Computed values

[optB88-vdW] MoTiWS6 (Cm), 2D form, 1-layer slab (remark: doubtful: it includes the strain energy of another functional's geometry): formation energy = -1.06 eV/atom
[vdW-DF2] MoW2S3Se3 (Cm): formation energy = -0.69 eV/atom
[PBE+D3(BJ)] WSTe (Pm): formation energy = -0.37 eV/atom
[PET-OMat-S (machine-learned potential)] Cu2HgI4 (P-42m): formation energy = -0.34 eV/atom
[SevenNet-0+D3(BJ) (machine-learned potential)] Cs3RbH4 (Pm-3m): formation energy = -0.26 eV/atom
[PBEsol] SnNiCuAg (F-43m): formation energy = -0.03 eV/atom
[SevenNet-l3i5 (machine-learned potential)] Ba4F4BrClI2 (I4mm): formation energy = -3.10 eV/atom
[PBE] NbTaY2O8 (P-1): formation energy = -3.17 eV/atom
[PBE] NbCuCs2Se4 (Fddd) (remark: doubtful: it includes the strain energy of another functional's geometry): formation energy = -0.98 eV/atom
[PBEsol] Co3IrSi4 (R3): formation energy = -0.69 eV/atom
[rev-vdW-DF2] PtSn3Se8 (C2/m), 2D form, 1-layer slab: formation energy = -0.29 eV/atom
[PBEsol] Zr2Hf3N5 (C2/m): formation energy = -1.97 eV/atom
[PBEsol] BaSrZrTiO6 (Pmmm): formation energy = -3.28 eV/atom
[SevenNet-l3i5 (machine-learned potential)] GaInSb2 (P3m1): formation energy = -0.11 eV/atom
[PBE+D3(BJ)] Sn2SSe3 (Pm): formation energy = -0.40 eV/atom
[r2SCAN+D3(BJ)] SnGeO4 (P2) (remark: doubtful: it includes the strain energy of another functional's geometry): formation energy = -1.62 eV/atom
[PBE] MoCrW4N6 (P1): formation energy = -0.22 eV/atom
[PBEsol] Rb2TeSe4 (C2/m): formation energy = -0.62 eV/atom
[r2SCAN+D3(BJ)-ATM] Cs3BiSbBr9 (P3m1): formation energy = -1.57 eV/atom
[PBEsol] Cu2AlN2I (I-4m2) (remark: doubtful: it includes the strain energy of another functional's geometry): formation energy = -0.08 eV/atom
[revPBE+D3(BJ)] Al2GaP2As (P3m1) (remark: doubtful: it includes the strain energy of another functional's geometry): formation energy = -0.42 eV/atom
[rVV10] Bi2Sb2SeTe5 (Pm) (remark: doubtful: it includes the strain energy of another functional's geometry): formation energy = -0.17 eV/atom
[PBE] Cu3Sn (Pmmn): formation energy = 0.00 eV/atom; vs measured: formation enthalpy = -32.8 kJ/mol (orthorhombic Cu3Ti type)
[PBE+D3(BJ)] InAl2As3 (I-4m2) (remark: doubtful: it includes the strain energy of another functional's geometry): formation energy = -0.32 eV/atom